Calculated properties

[HSE06 at r²SCAN's lattice] wurtzite ZnO (space group P63mc, hexagonal), sodium–vacancy defect pair (Na_Zn–V_O), charge +1, C1 but nearly Cs symmetry, atom: the defect's Na, with 3 O as neighbours: single-atom (Einstein) wavenumber (stiffest axis, with all other atoms held) = 290 cm-1
[RPBE at r²SCAN's lattice] wurtzite AlN (space group P63mc, hexagonal), beryllium–scandium defect pair (Be_Al–Sc_Al), charge 0, C1 symmetry, atom: the defect's Be, with 3 N as neighbours: single-atom (Einstein) wavenumber (stiffest axis, with all other atoms held) = 683 cm-1
[DFT (r2SCAN)] HfO2 (space group Pca21, orthorhombic), silicon–oxygen defect pair (Si_Hf–O_i), charge +2, at a 3-fold site of O, C1 symmetry, atom: the defect's O with the shorter distance to its nearest O, with 1 O, 1 Si and 1 Hf as neighbours: single-atom (Einstein) wavenumber (stiffest axis, with all other atoms held) = 758 cm-1, single-atom (Einstein) wavenumber (middle axis, with all other atoms held) = 563 cm-1, single-atom (Einstein) wavenumber (softest axis, with all other atoms held) = 309 cm-1
[DFT (r2SCAN)] BN (space group F-43m, cubic), carbon–vacancy defect pair (C_N–V_B), charge 0, C3v symmetry, atom: the defect's C, with 3 B as neighbours: single-atom (Einstein) wavenumber (stiffest axis, with all other atoms held) = 980 cm-1, single-atom (Einstein) wavenumber (middle axis, with all other atoms held) = 974 cm-1, single-atom (Einstein) wavenumber (softest axis, with all other atoms held) = 580 cm-1
[DFT (r2SCAN)] 2H-MoS2 (space group P63/mmc, hexagonal), carbon–carbon defect pair (C_S–C_S), 2H polytype, at the measured lattice, charge -2, D3h symmetry, atom: the other of the defect's two C, with 1 C and 3 Mo as neighbours: single-atom (Einstein) wavenumber (stiffest axis, with all other atoms held) = 678 cm-1, single-atom (Einstein) wavenumber (middle axis, with all other atoms held) = 674 cm-1, single-atom (Einstein) wavenumber (softest axis, with all other atoms held) = 573 cm-1
[DFT (r2SCAN)] 4H-SiC (space group P63mc, hexagonal), defect pair of a vanadium-for-silicon substitution and the carbon self-interstitial, 4H polytype, charge 0, Cs symmetry, atom: the defect's C, with 1 C, 1 Si and 1 V as neighbours: single-atom (Einstein) wavenumber (stiffest axis, with all other atoms held) = 1243 cm-1, single-atom (Einstein) wavenumber (middle axis, with all other atoms held) = 734 cm-1, single-atom (Einstein) wavenumber (softest axis, with all other atoms held) = 435 cm-1
[DFT (r2SCAN)] alpha-Al2O3 (space group R-3c), Ga on Al's site next to Si on Al's site, charge +1, C1 symmetry, atom: the defect's Si, with 6 O as neighbours: single-atom (Einstein) wavenumber (stiffest axis, with all other atoms held) = 537 cm-1, single-atom (Einstein) wavenumber (middle axis, with all other atoms held) = 525 cm-1, single-atom (Einstein) wavenumber (softest axis, with all other atoms held) = 505 cm-1
[DFT (r2SCAN)] zinc-blende ZnSe (space group F-43m), Cl on Se's site next to interstitial H, charge 0, C2v symmetry, atom: the defect's Cl, with 4 Zn and 1 H as neighbours: single-atom (Einstein) wavenumber (stiffest axis, with all other atoms held) = 226 cm-1, single-atom (Einstein) wavenumber (middle axis, with all other atoms held) = 196 cm-1, single-atom (Einstein) wavenumber (softest axis, with all other atoms held) = 93 cm-1
[DFT (r2SCAN)] zircon-type HfSiO4, nitrogen–phosphorus defect pair (N_O–P_Si), charge 0, Cs symmetry, atom: the defect's N, with 1 P, 2 Hf and 2 O as neighbours: single-atom (Einstein) wavenumber (stiffest axis, with all other atoms held) = 1069 cm-1, single-atom (Einstein) wavenumber (middle axis, with all other atoms held) = 572 cm-1, single-atom (Einstein) wavenumber (softest axis, with all other atoms held) = 379 cm-1
[DFT (r2SCAN)] beta-Si3N4, silicon–titanium defect pair (Si_N–Ti_Si), charge +2, Cs symmetry, atom: the defect's Si, with 4 N as neighbours (remark: the ground state's spin is unsure): single-atom (Einstein) wavenumber (stiffest axis, with all other atoms held) = 711 cm-1, single-atom (Einstein) wavenumber (middle axis, with all other atoms held) = 584 cm-1, single-atom (Einstein) wavenumber (softest axis, with all other atoms held) = 369 cm-1
[DFT (r2SCAN)] beta-Ga2O3 (space group C2/m), Si on Ga's site next to Ti on Ga's site, charge +1, at a 4-fold site of Ga and a 6-fold site of Ga, Cs symmetry, atom: the defect's Si, with 4 O as neighbours: single-atom (Einstein) wavenumber (stiffest axis, with all other atoms held) = 657 cm-1, single-atom (Einstein) wavenumber (middle axis, with all other atoms held) = 638 cm-1, single-atom (Einstein) wavenumber (softest axis, with all other atoms held) = 604 cm-1